[HSE06+D3(BJ)] tantalum tungsten oxide TaWO4 (Cm, #8), isolated sheet, 1L nanosheet: work function φ = 7.51 eV
[r²SCAN] Pd-Au-Ag-In compound Pd2AuAg2In2 (C2/m, #12), (100) surface plane, 13.7 Å slab: density of states N(E) averaged over approximately EF ± 0.2 eV = 0.329 states/eV per atom
[r2SCAN+SOC] Ag-Al compound Ag2Al (P-62m, #189), neutral vacancy on the Al sublattice (site 2 of 2), 27-atom supercell, Al-rich conditions (remark: doubtful: it includes the strain energy of another functional's geometry): E_f = 0.36 eV
[GW (G0W0@r2SCAN)] magnesium acetylide (P4_2/mnm, #136), Se on the C site, on 1 of 32 sublattice sites: computed E_gap (HOMO-LUMO) = 1.784 eV